Relaxed structures from a DFT study of N on O's site near the interface of amorphous Al2O3 on amorphous InGa3Zn2O8

They can include metastable forms and reference structures, such as a clean host or a free molecule. Learned potentials proposed many of the starting structures, and made any amorphous part.

A periodic cell (Al52Ga30In10NO157Zn20, charge +1), relaxed in r2SCAN:
270
Lattice="11 0 0 0 11 0 0 0 25.3497" pbc="T T T"
Ga 8.368 3.903 0.223
O 7.881 9.384 0.236
O 0.304 9.912 0.299
In 2.517 3.911 0.427
Zn 7.582 0.345 0.72
Zn 3.614 0.697 0.702
O 5.606 7.181 0.704
Ga 9.601 9.103 0.932
Ga 5.551 5.234 0.963
Ga 3.452 7.336 1.007
O 8.946 5.47 1.14
O 5.793 3.214 1.21
O 3.692 5.464 1.171
In 10.986 6.191 1.246
O 1.53 7.726 1.21
O 8.989 2.833 1.615
O 3 2.312 1.682
Zn 10.931 2.883 1.707
O 3.306 10.114 1.733
O 0.381 1.004 1.777
Zn 1.461 9.702 1.917
O 8.999 10.571 2.134
O 6.278 0.366 2.177
O 0.788 4.48 2.33
O 9.872 7.803 2.324
Ga 6.038 2.108 2.616
Zn 8.306 6.427 2.745
O 6.022 5.518 2.797
O 3.947 7.829 2.775
O 7.254 8.019 3.065
Ga 10.303 0.388 3.161
Zn 8.679 3.715 3.257
Ga 5.631 7.291 3.328
Ga 2.821 2.025 3.458
Ga 3.867 9.885 3.452
In 7.292 10.027 3.455
O 0.387 9.841 3.608
O 7.282 2.476 3.932
O 4.649 2.554 3.863
Zn 4.763 4.586 3.874
O 0.955 6.734 3.881
Ga 10.714 8.083 3.953
O 2.87 0.36 4.133
Ga 1.272 4.833 4.08
O 10.028 1.866 4.279
O 8.731 5.274 4.289
Zn 2.8 7.155 4.303
O 5.432 9.806 4.408
O 1.761 2.969 4.582
O 3.118 5.234 4.674
O 8.651 10.705 4.916
O 2.966 8.926 5.026
Zn 1.617 10.357 5.134
Ga 8.327 1.555 5.189
O 5.192 7.248 5.157
Ga 5.494 2.483 5.556
O 5.907 4.289 5.599
O 10.018 8.009 5.617
Zn 10.722 2.925 5.843
O 0.531 4.723 5.829
Ga 4.626 8.869 5.964
O 6.676 1.2 6.127
In 7.814 5.03 6.185
Zn 4.804 5.867 6.372
O 8.768 2.912 6.469
In 2.449 3.865 6.528
Zn 10.752 6.355 6.575
O 4.066 2.446 6.744
In 9.118 9.581 6.655
O 0.601 10.301 6.712
O 4.535 10.47 6.991
O 7.086 9.186 7.215
Ga 6.316 10.836 7.341
O 0.963 2.471 7.421
O 9.176 5.803 7.478
O 1.329 7.075 7.48
O 6.31 6.029 7.632
O 3.657 5.1 7.725
Zn 1.513 0.612 7.776
O 4.204 8.069 7.761
Ga 0.886 8.772 7.808
O 8.866 0.28 8.018
In 8.031 2.221 8.417
O 10.111 8.89 8.44
Ga 4.458 1.917 8.455
O 6.137 1.145 8.706
Zn 2.9 6.72 8.665
Ga 3.853 9.808 8.662
In 6.154 7.838 8.755
O 3.147 0.751 8.91
Ga 5.427 4.832 8.89
O 7.106 3.987 9.044
O 2.043 9.523 8.986
Ga 0.37 2.751 9.189
Zn 8.762 5.087 9.197
O 9.636 3.209 9.478
O 0.269 0.883 9.663
O 4.504 3.3 9.657
O 5.426 9.679 9.687
Ga 9.629 10.913 9.694
O 1.641 3.97 9.76
Ga 9.452 7.898 9.826
O 4.83 6.298 9.924
O 7.726 7.375 9.998
O 9.988 6.23 10.331
Zn 1.928 0.125 10.423
Zn 6.34 0.206 10.54
O 8.263 0.946 10.556
O 2.058 6.966 10.556
Ga 3.077 3.35 10.807
O 9.819 9.456 10.905
In 0.725 5.441 11.054
O 2.866 9.888 11.503
O 2.454 1.789 11.559
In 9.189 2.53 11.624
Ga 4.484 6.307 11.722
Zn 7.891 6.262 11.693
O 10.974 3.588 11.867
Ga 2.177 8.276 11.858
O 5.389 1.028 12.03
O 3.56 4.654 12.043
O 8.257 4.411 12.154
O 6.109 6.784 12.429
Zn 3.854 0.074 12.622
Ga 9.836 9.058 12.706
O 10.483 1.192 12.926
O 3.513 7.424 12.877
O 8.493 7.804 12.914
Ga 1.273 1.616 13.002
O 0.64 8.399 13.008
O 0.493 5.74 13.177
Ga 6.218 1.863 13.391
Al 0.011 4.121 13.546
Ga 6.736 8.178 13.507
O 8.068 2.067 13.603
O 6.013 3.663 13.706
O 6.487 9.971 13.735
Zn 4.112 4.094 13.765
Al 7.863 4.063 13.833
O 2.412 0.4 13.855
O 1.395 3.153 14.025
Al 0.653 7.082 14.24
O 9.618 10.034 14.236
Ga 9.461 0.94 14.572
O 9.61 3.962 14.605
Al 3.733 7.47 14.669
O 7.529 5.577 14.788
O 3.233 9.181 15.006
O 5.579 1.339 15.117
O 4.198 5.664 15.055
O 5.708 7.573 15.061
O 2.082 6.786 15.187
O 10.255 7.277 15.271
Al 1.904 10.499 15.28
Al 6.511 10.796 15.269
O 3.396 3.319 15.548
O 0.936 1.153 15.589
Al 5.912 5.749 15.612
Al 9.795 9.004 15.672
Al 1.675 2.752 15.785
Al 8.714 6.501 15.796
O 8.093 0.255 15.915
Al 2.598 5.24 15.927
O 8.189 8.248 16.043
O 0.501 9.597 16.03
N 10.572 1.629 16.093
Al 4.929 2.646 16.212
O 0.955 4.357 16.209
Al 9.971 3.578 16.4
O 5.927 4.087 16.493
O 5.706 9.83 16.46
Al 4.023 9.454 16.569
Al 6.474 8.214 16.756
O 8.268 2.792 16.938
O 9.073 5.152 16.929
O 2.858 10.726 16.918
O 6.769 6.381 17.139
O 4.173 7.83 17.159
Al 7.453 4.328 17.373
Al 8.107 1.119 17.474
O 4.436 1.945 17.722
O 1.756 2.486 17.687
O 2.762 5.41 17.656
Al 0.897 9.607 17.763
Al 2.816 1.098 18.14
O 10.499 3.484 18.221
Al 3.004 7.084 18.226
O 1.547 8.075 18.239
O 6.658 0.575 18.337
Al 1.289 4.4 18.25
Al 0.026 1.753 18.411
O 10.261 9.113 18.356
O 6.913 8.544 18.454
O 1.086 0.164 18.588
O 9.454 0.786 18.577
O 0.231 5.796 18.578
Al 7.339 6.842 18.912
Al 9.589 5.068 18.978
Al 10.827 7.46 19.036
O 7.629 4.747 19.073
O 9.077 6.853 19.095
Al 5.314 1.515 19.255
Al 6.467 10.038 19.423
Al 9.506 10.262 19.489
O 3.57 0.838 19.721
O 4.804 9.344 19.683
O 3.554 6.84 19.856
O 1.974 4.259 20.019
O 6.095 2.894 20.146
O 6.06 6.427 20.066
O 0.641 1.885 20.161
O 8.021 10.017 20.302
Al 1.062 0.153 20.527
Al 6.253 4.688 20.522
O 2.162 9.741 20.632
O 5.876 0.448 20.658
O 9.9 4.711 20.695
O 0.29 7.486 20.734
Al 5.015 7.809 20.678
Al 3.034 5.478 20.82
Al 3.858 10.366 20.795
O 10.509 10.383 20.877
Al 1.401 3.038 21.204
O 4.474 4.588 21.36
Al 6.694 1.808 21.519
Al 0.163 5.812 21.587
Al 1.823 8.152 21.584
O 6.338 8.55 21.663
O 3.693 8.303 21.912
O 8.367 2.346 21.985
O 7.287 4.889 22.028
O 1.927 6.245 21.959
Al 7.684 9.553 21.976
O 2.792 2.464 22.217
Al 8.965 4.213 22.154
O 1.109 0.448 22.31
O 0.533 3.978 22.392
O 4.022 10.962 22.533
Al 4.23 3.402 22.657
Al 10.722 10.202 22.671
O 9.886 6.019 22.808
O 9.195 9.058 22.776
O 7.21 0.111 22.903
O 5.725 2.471 22.856
Al 2.585 0.87 23.071
O 0.921 8.849 23.073
Al 6.653 5.784 23.438
O 5.078 6.408 23.366
Al 8.56 1.396 23.498
Al 4.314 7.94 23.503
Al 9.338 7.465 23.583
Al 5.481 10.835 23.579
O 10.046 0.496 23.928
O 9.34 3.74 23.941
Al 0.105 3.977 24.073
O 7.66 7.116 24.059
O 5.479 9.166 24.179
O 4.102 3.503 24.416
O 2.176 0.584 24.723
O 2.978 8.021 24.65
Al 5.768 2.632 24.775
O 6.692 4.585 24.813
Al 1.152 8.398 24.811
O 5.188 0.903 24.937
O 7.595 1.948 24.888
O 0.978 5.187 24.994
O 10.361 7.712 25.011
O 0.582 2.619 25.102
Al 6.671 8.208 25.094
Al 0.472 0.774 25.266

A periodic cell (Al52Ga30In10NO157Zn20, charge +5), relaxed in r2SCAN:
270
Lattice="11 0 0 0 11 0 0 0 25.3497" pbc="T T T"
O 7.894 9.404 0.225
Ga 8.35 3.886 0.251
O 0.31 9.932 0.299
In 2.531 3.916 0.433
O 5.597 7.166 0.625
Zn 7.558 0.337 0.66
Zn 3.644 0.696 0.71
Ga 9.613 9.123 0.931
Ga 5.545 5.217 0.96
Ga 3.431 7.333 1.02
O 8.96 5.471 1.106
O 5.838 3.223 1.217
O 3.692 5.469 1.203
In 0.005 6.217 1.239
O 1.534 7.752 1.222
O 9.044 2.857 1.627
O 3.024 2.312 1.683
Zn 10.983 2.894 1.721
O 0.412 1.017 1.8
O 3.312 10.136 1.763
Zn 1.462 9.725 1.922
O 6.277 0.369 2.149
O 9.016 10.589 2.122
O 0.803 4.509 2.329
O 9.874 7.802 2.321
Ga 6.046 2.101 2.621
Zn 8.31 6.415 2.715
O 6.032 5.533 2.784
O 3.979 7.84 2.772
O 7.254 8.018 2.976
Ga 10.306 0.403 3.167
Zn 8.712 3.666 3.297
Ga 5.652 7.295 3.35
In 7.313 10.028 3.397
Ga 2.822 2.027 3.456
Ga 3.898 9.906 3.472
O 0.386 9.847 3.611
Zn 4.771 4.577 3.849
O 7.285 2.461 3.947
O 4.65 2.552 3.858
O 0.969 6.754 3.896
Ga 10.713 8.092 3.949
Ga 1.277 4.864 4.072
O 2.894 0.375 4.161
O 10.013 1.879 4.301
O 8.741 5.276 4.262
Zn 2.808 7.182 4.282
O 5.476 9.79 4.396
O 1.765 2.997 4.576
O 3.146 5.262 4.708
O 8.635 10.7 4.9
O 3.016 8.928 5.036
Zn 1.633 10.33 5.11
Ga 8.31 1.537 5.216
O 5.271 7.243 5.184
Ga 5.469 2.461 5.559
O 5.876 4.276 5.588
O 10.045 8.013 5.636
Zn 10.704 2.953 5.839
O 0.52 4.737 5.821
Ga 4.699 8.884 5.966
In 7.787 5.005 6.121
O 6.673 1.223 6.188
Zn 4.779 5.863 6.358
O 8.758 2.927 6.49
In 2.455 3.894 6.492
Zn 10.72 6.338 6.572
In 9.044 9.554 6.617
O 4.025 2.454 6.734
O 0.59 10.346 6.68
O 4.556 10.47 6.997
O 7.036 9.14 7.193
Ga 6.335 10.833 7.413
O 0.955 2.556 7.48
O 9.132 5.772 7.453
O 1.247 7.07 7.534
Zn 1.535 0.684 7.638
O 6.296 5.955 7.613
O 3.635 5.126 7.739
O 4.236 8.044 7.734
Ga 0.83 8.803 7.742
O 8.718 0.272 7.978
Ga 4.381 1.904 8.444
In 7.942 2.243 8.39
O 10.061 8.965 8.443
Zn 2.898 6.804 8.603
Ga 3.85 9.776 8.64
O 6.058 1.177 8.738
O 3.076 0.715 8.846
In 6.17 7.794 8.753
Ga 5.372 4.803 8.924
O 2.044 9.418 8.935
Ga 0.281 2.699 9.205
O 7.056 3.979 9.171
Zn 8.684 5.169 9.213
O 0.168 0.839 9.634
O 9.576 3.219 9.585
O 4.344 3.304 9.642
O 5.458 9.653 9.636
Ga 9.536 10.857 9.631
Ga 9.49 7.881 9.817
O 4.907 6.305 9.919
O 7.804 7.175 9.909
O 1.357 3.832 10.21
Zn 1.826 0.004 10.264
O 10.139 6.24 10.267
O 8.147 0.872 10.508
Zn 6.239 0.191 10.552
O 2.346 6.975 10.636
Ga 3.028 3.291 10.909
O 9.759 9.432 10.905
In 0.859 5.64 11.107
O 2.98 9.881 11.286
O 2.392 1.671 11.535
In 8.919 2.519 11.52
Zn 7.793 6.263 11.715
Ga 4.366 6.42 11.671
Ga 2.258 8.381 11.895
O 5.238 1.071 12
O 3.474 4.708 12.033
O 8.423 4.447 12.184
O 6.04 6.843 12.399
Zn 3.638 0.181 12.504
O 10.262 1.352 12.693
Ga 9.824 8.967 12.685
Ga 1.079 1.391 12.843
O 0.601 8.187 12.834
O 8.451 7.782 12.909
O 3.535 7.547 12.964
O 0.459 5.483 13.176
Ga 6.051 1.897 13.361
O 7.906 2.037 13.474
Ga 6.7 8.239 13.47
O 1.933 10.947 13.55
O 6.044 3.723 13.613
Zn 4.213 4.27 13.709
O 6.551 10.049 13.729
Al 7.851 4.083 13.818
O 1.383 2.833 13.913
Al 0.684 6.967 14.14
Al 0.24 4.117 14.212
O 9.727 10.012 14.21
Ga 9.072 0.773 14.272
O 9.56 3.816 14.685
O 7.587 5.597 14.775
Al 3.762 7.54 14.785
O 4.268 5.767 14.998
O 5.494 1.399 15.09
O 2.092 6.765 15.12
O 5.859 7.649 15.088
O 3.396 9.292 15.125
O 10.336 7.254 15.213
Al 2.071 10.481 15.228
Al 6.363 10.83 15.279
O 0.292 1.479 15.514
O 3.423 3.49 15.471
N 10.112 1.814 15.641
Al 5.95 5.85 15.6
Al 10.003 9.009 15.726
Al 1.876 2.582 15.805
O 0.985 4.294 15.826
Al 8.769 6.535 15.79
O 7.973 0.314 15.863
Al 2.669 5.211 15.854
O 2.6 0.978 16.021
O 8.371 8.291 16.097
O 0.645 9.721 16.067
Al 4.888 2.722 16.2
Al 9.633 3.538 16.539
O 5.859 4.198 16.459
O 5.735 9.806 16.531
Al 6.687 8.281 16.74
Al 4.089 9.322 16.783
O 8.025 2.848 17.026
O 9.026 5.177 16.95
O 4.1 7.601 16.988
O 6.833 6.422 17.151
Al 7.311 4.462 17.432
Al 7.993 1.141 17.466
O 2.692 5.311 17.597
O 2.912 10.178 17.648
O 4.437 2.02 17.709
O 1.674 2.594 17.731
Al 1.15 9.614 17.841
Al 2.82 1.023 17.951
O 10.389 3.422 18.177
Al 2.97 6.974 18.177
O 1.505 7.927 18.221
O 6.599 0.595 18.35
O 10.364 9.12 18.304
O 9.474 0.799 18.404
Al 1.36 4.346 18.378
O 6.967 8.574 18.472
O 1.018 0.263 18.599
Al 0.035 1.809 18.626
O 0.229 5.699 18.599
Al 9.563 5.072 19.005
Al 7.368 6.883 18.967
Al 10.871 7.437 18.985
O 7.617 4.798 19.124
O 9.116 6.867 19.095
Al 5.247 1.592 19.264
Al 6.471 10.081 19.413
Al 9.562 10.269 19.406
O 3.494 0.949 19.679
O 4.824 9.336 19.671
O 3.581 6.799 19.795
O 2.035 4.253 20.087
O 6.072 6.453 20.1
O 6.088 2.902 20.199
O 0.6 1.941 20.29
O 8.052 10.111 20.264
Al 1.118 0.175 20.518
O 5.772 0.447 20.633
Al 6.258 4.696 20.565
O 2.221 9.75 20.609
O 9.916 4.705 20.702
O 0.295 7.469 20.722
Al 4.998 7.817 20.651
Al 3.916 10.505 20.705
O 10.541 10.409 20.829
Al 3.07 5.508 20.852
Al 1.463 3.046 21.29
O 4.498 4.643 21.441
Al 6.707 1.737 21.573
Al 0.159 5.798 21.613
Al 1.834 8.195 21.582
O 6.378 8.593 21.612
O 8.382 2.39 21.95
O 1.918 6.291 21.935
O 3.709 8.191 21.915
O 7.301 4.92 22.049
Al 7.721 9.645 21.953
Al 8.955 4.22 22.128
O 1.146 0.441 22.303
O 2.832 2.461 22.282
O 0.583 4.031 22.42
O 4.022 10.925 22.515
Al 10.731 10.249 22.647
Al 4.262 3.411 22.7
O 7.15 0.168 22.807
O 9.876 5.991 22.842
O 9.213 9.1 22.758
O 5.743 2.478 22.882
Al 2.614 0.842 23.088
O 0.923 8.869 23.058
O 5.113 6.44 23.427
Al 6.701 5.799 23.464
Al 4.308 7.971 23.533
Al 5.492 10.855 23.546
Al 8.766 1.708 23.56
Al 9.363 7.496 23.564
O 10.1 0.575 23.925
O 9.369 3.604 23.921
O 7.687 7.149 24.044
Al 0.133 3.996 24.09
O 5.514 9.175 24.132
O 4.146 3.544 24.456
O 2.203 0.576 24.741
O 2.978 8.049 24.667
Al 5.787 2.626 24.783
O 6.726 4.607 24.821
Al 1.152 8.432 24.808
O 5.207 0.896 24.935
O 7.615 1.982 24.9
O 0.993 5.215 24.999
O 10.373 7.733 25.004
O 0.632 2.643 25.116
Al 6.697 8.23 25.075
Al 0.502 0.789 25.279

A periodic cell (Al52Ga30In10NO157Zn20, charge +5), relaxed in r2SCAN:
270
Lattice="11 0 0 0 11 0 0 0 25.3497" pbc="T T T"
Ga 8.339 3.79 0.179
O 7.875 9.403 0.218
O 0.277 9.9 0.273
In 2.512 3.909 0.434
O 5.586 7.158 0.65
Zn 7.576 0.345 0.728
Zn 3.609 0.697 0.701
Ga 9.588 9.11 0.925
Ga 5.541 5.215 0.966
Ga 3.407 7.318 1.021
O 5.809 3.218 1.206
O 3.681 5.455 1.204
O 1.508 7.735 1.225
O 8.921 5.295 1.334
In 10.991 6.189 1.288
O 9.025 2.745 1.58
O 2.997 2.308 1.686
Zn 10.969 2.84 1.723
O 3.295 10.124 1.738
O 0.392 0.962 1.775
Zn 1.44 9.748 1.893
O 8.992 10.567 2.13
O 6.272 0.397 2.191
O 0.77 4.455 2.342
O 9.844 7.792 2.326
Ga 6.053 2.136 2.632
O 6.018 5.533 2.798
Zn 8.281 6.516 2.781
O 3.937 7.834 2.771
O 7.192 8.064 2.972
Zn 8.646 3.873 3.055
Ga 10.287 0.382 3.172
Ga 5.609 7.297 3.343
Ga 3.865 9.893 3.45
Ga 2.823 2.029 3.462
In 7.277 10.05 3.45
O 0.379 9.833 3.597
O 7.37 2.6 3.846
O 4.656 2.563 3.864
Zn 4.753 4.597 3.872
O 0.929 6.719 3.852
Ga 10.711 8.089 3.949
O 2.89 0.372 4.149
Ga 1.262 4.83 4.077
O 10.07 1.857 4.3
O 8.725 5.304 4.273
Zn 2.765 7.164 4.272
O 5.425 9.786 4.407
O 1.775 2.982 4.601
O 3.113 5.257 4.698
O 8.64 10.748 4.884
O 2.955 8.914 5.022
Ga 8.325 1.62 5.127
Zn 1.609 10.352 5.092
O 5.226 7.239 5.174
Ga 5.403 2.479 5.59
O 5.865 4.271 5.608
O 10.055 8.046 5.639
Zn 10.719 2.932 5.835
O 0.508 4.734 5.824
O 6.647 1.217 6.035
Ga 4.62 8.867 5.951
In 7.795 4.988 6.138
Zn 4.8 5.87 6.383
O 8.746 2.936 6.47
In 2.442 3.924 6.512
Zn 10.728 6.356 6.573
In 9.104 9.636 6.621
O 0.618 10.369 6.691
O 3.983 2.442 6.765
O 4.508 10.469 6.981
O 7.089 9.214 7.2
Ga 6.291 10.863 7.277
O 0.968 2.554 7.486
O 9.156 5.763 7.452
O 1.28 7.08 7.508
Zn 1.602 0.699 7.63
O 6.332 5.968 7.617
O 4.253 8.049 7.729
Ga 0.86 8.81 7.732
O 3.649 5.121 7.756
O 8.869 0.338 7.969
In 7.992 2.238 8.391
O 10.1 8.968 8.436
Ga 4.406 1.924 8.475
O 6.09 1.169 8.648
Zn 2.921 6.802 8.598
In 6.21 7.821 8.723
Ga 3.871 9.778 8.656
O 3.102 0.74 8.897
Ga 5.426 4.82 8.932
O 2.064 9.437 8.931
Ga 0.316 2.705 9.215
O 7.096 3.97 9.171
Zn 8.719 5.17 9.212
O 9.616 3.235 9.593
Ga 9.582 10.884 9.647
O 0.213 0.866 9.695
O 4.406 3.312 9.676
O 5.457 9.64 9.654
Ga 9.52 7.894 9.806
O 4.948 6.324 9.91
O 7.832 7.201 9.894
O 1.409 3.842 10.199
Zn 1.835 0.003 10.276
O 10.166 6.253 10.27
Zn 6.265 0.183 10.509
O 8.151 0.897 10.472
O 2.379 6.992 10.62
Ga 3.07 3.321 10.924
O 9.783 9.445 10.901
In 0.893 5.651 11.094
O 2.996 9.91 11.288
In 8.918 2.535 11.512
O 2.444 1.754 11.679
Zn 7.807 6.284 11.687
Ga 4.395 6.452 11.653
Ga 2.279 8.398 11.882
O 5.29 1.052 11.99
O 3.502 4.747 12.035
O 8.425 4.467 12.162
O 6.064 6.855 12.396
Zn 3.667 0.198 12.516
O 10.268 1.278 12.597
Ga 9.85 8.966 12.678
O 0.618 8.146 12.793
Ga 1.069 1.341 12.865
O 3.568 7.58 12.945
O 8.48 7.779 12.905
O 0.571 5.419 13.169
Ga 6.124 1.871 13.347
O 7.979 2.046 13.491
Ga 6.733 8.241 13.473
O 1.919 10.887 13.543
O 6.084 3.697 13.601
Zn 4.289 4.303 13.685
O 6.619 10.052 13.728
Al 7.865 4.136 13.809
Al 0.729 6.941 14.112
Ga 9.216 0.804 14.249
O 1.056 2.604 14.184
O 9.783 10.001 14.215
Al 0.194 4.123 14.258
O 9.512 3.987 14.693
O 7.535 5.639 14.764
Al 3.806 7.574 14.761
O 4.282 5.78 14.99
O 5.527 1.384 15.072
O 2.133 6.822 15.108
O 5.856 7.672 15.085
O 3.465 9.331 15.103
O 10.356 7.206 15.157
Al 2.063 10.425 15.224
Al 6.446 10.839 15.272
O 3.437 3.47 15.402
Al 5.942 5.878 15.631
N 10.179 1.781 15.749
Al 8.798 6.499 15.729
Al 10.038 8.96 15.708
Al 1.888 2.651 15.836
O 1.047 4.378 15.806
Al 2.694 5.261 15.84
O 8.051 0.347 15.867
O 2.348 0.974 16.027
O 0.705 9.569 16.045
O 8.402 8.249 16.084
Al 4.908 2.718 16.161
O 10.783 1.062 16.539
Al 9.601 3.563 16.498
O 5.852 4.2 16.46
O 5.795 9.819 16.52
Al 6.721 8.281 16.742
Al 4.142 9.344 16.766
O 8.015 2.84 17.019
O 8.991 5.192 16.957
O 4.125 7.627 16.996
O 6.79 6.431 17.181
Al 7.298 4.468 17.44
Al 7.988 1.136 17.494
O 4.408 1.972 17.638
O 2.726 5.328 17.591
O 2.932 10.187 17.601
O 1.705 2.644 17.723
Al 1.169 9.589 17.832
Al 2.779 1.011 17.945
O 10.367 3.408 18.13
Al 3.005 6.989 18.184
O 1.527 7.917 18.248
O 6.575 0.591 18.346
O 10.373 9.111 18.3
Al 1.386 4.363 18.376
O 9.403 0.78 18.519
Al 0.014 1.774 18.542
O 6.995 8.59 18.472
O 1.041 0.236 18.609
O 0.225 5.686 18.586
Al 9.563 5.05 19.006
Al 7.375 6.891 18.969
Al 10.878 7.424 18.98
O 7.607 4.799 19.131
O 9.122 6.855 19.113
Al 5.221 1.58 19.221
Al 6.474 10.085 19.425
Al 9.541 10.223 19.428
O 3.511 0.94 19.655
O 4.835 9.345 19.689
O 3.594 6.797 19.808
O 6.042 2.934 20.136
O 2.026 4.26 20.09
O 6.083 6.479 20.111
O 0.588 1.933 20.237
O 8.037 10.067 20.298
Al 1.087 0.17 20.512
O 5.798 0.476 20.644
Al 6.245 4.724 20.555
O 2.213 9.755 20.616
O 9.907 4.663 20.703
O 0.308 7.455 20.711
Al 4.994 7.823 20.675
Al 3.897 10.5 20.705
O 10.535 10.364 20.836
Al 3.063 5.509 20.858
Al 1.424 3.037 21.269
O 4.492 4.641 21.438
Al 6.655 1.835 21.493
Al 0.152 5.787 21.603
Al 1.83 8.186 21.584
O 6.343 8.581 21.674
O 1.911 6.282 21.943
O 3.692 8.191 21.925
O 8.336 2.35 21.972
O 7.285 4.896 22.045
Al 7.713 9.586 21.971
Al 8.945 4.189 22.151
O 1.117 0.439 22.298
O 2.807 2.45 22.255
O 0.574 4.024 22.425
O 4.017 10.929 22.509
Al 10.728 10.21 22.643
Al 4.229 3.405 22.686
O 9.866 6.032 22.787
O 9.207 9.067 22.764
O 7.2 0.114 22.889
O 5.713 2.464 22.862
Al 2.592 0.837 23.075
O 0.911 8.842 23.064
O 5.107 6.424 23.431
Al 8.54 1.369 23.466
Al 6.693 5.78 23.466
Al 4.295 7.948 23.539
Al 9.347 7.477 23.573
Al 5.472 10.837 23.559
O 10.041 0.503 23.899
O 9.347 3.755 23.933
Al 0.106 3.981 24.093
O 7.678 7.122 24.078
O 5.481 9.164 24.157
O 4.114 3.525 24.442
O 2.171 0.565 24.726
O 2.955 8.013 24.666
Al 5.748 2.618 24.777
O 6.712 4.589 24.825
Al 1.128 8.388 24.811
O 5.179 0.892 24.931
O 7.592 1.951 24.872
O 0.961 5.194 25.028
O 10.342 7.678 25.03
O 0.585 2.613 25.107
Al 6.675 8.22 25.087
Al 0.459 0.764 25.245
